Simulation summary

Tl₂BaThS₄ [P2/m, monoclinic] was studied in r2SCAN+rVV10, where its energy separation between the two highest valence bands equals 0.84 eV.

K3La2ScS6 [C2/m] was studied in r2SCAN+rVV10, where its energy separation between the two highest valence bands equals 0.00 eV.

Cs₄Cl₃F [Cmmm, orthorhombic] was studied in r2SCAN+rVV10, where its energy separation between the two highest valence bands equals 0.00 eV.

Within r2SCAN+rVV10, K₂TlBr₃ [Immm, orthorhombic] is found to have an energy separation between the two highest valence bands of 1.08 eV.

Within r2SCAN, Sb₂O₅ [C2/c, monoclinic] is found to have an energy separation between the two highest valence bands of 0.00 eV.

Within r2SCAN, AgCdAsO₄ [Fdd2, orthorhombic] is found to have an energy separation between the two highest valence bands of 0.00 eV.

Within r2SCAN, Sn(PO4)(OH) [P-1] is found to have an energy separation between the two highest valence bands of 0.20 eV.

K₄NaCuO₂Se [P4/mmm, tetragonal] was studied in r2SCAN+rVV10, where its energy separation between the two highest valence bands equals 0.00 eV.